Calculated properties

Calculations on TaAlRu [Pmma] with r2SCAN+D3(BJ)-ATM yield an enthalpy of formation of -0.34 eV/atom.